GaAs (space group F-43m), mode I cleavage on (111), cleavage between adjacent Ga and As planes spaced 2.46 Å apart
functional: r2SCAN
remark: on a k-mesh that may miss the band edges
theoretical band-gap energy at an unrelaxed cleavage opening of 1.4 Å: 0.00 eV
theoretical band-gap energy at an unrelaxed cleavage opening of 1.9 Å: 0.00 eV
theoretical band-gap energy at an unrelaxed cleavage opening of 2.6 Å: 0.00 eV
theoretical band-gap energy at an unrelaxed cleavage opening of 3.6 Å: 0.00 eV

Ga2O3 (space group R-3c), corundum structure, (0001)[-1100] shear, all other stress components relaxed
functional: HSE06 on r2SCAN geometries
remark: past the first instability in r2SCAN; on a coarse k-mesh that may miss the band edges
bandgap at the r2SCAN peak stress: 3.96 eV

AlP (space group F-43m), pure shear stress on the (111) plane in the [1-10] direction
functional: HSE06 on r2SCAN geometries
remark: on a coarse k-mesh that may miss the band edges
bandgap at the r2SCAN peak stress: 0.00 eV

InP (space group F-43m), ordered N-for-P substitution (1 per 8 P sites), electrically neutral F-43m cell of In8P7N, shear loading along [11-2] on (111), fully relaxed apart from the imposed shear
functional: r2SCAN
remark: on a k-mesh that may miss the band edges
theoretical energy gap between the highest occupied and lowest unoccupied states at 35% shear strain (vanishing if the guest species supplies carriers): 0.00 eV

InAs (space group F-43m), (111) equi-biaxial tensile straining with free Poisson relaxation perpendicular to the plane
functional: HSE06 on r2SCAN geometries
remark: on a coarse k-mesh that may miss the band edges
bandgap at the r2SCAN peak stress: 0.00 eV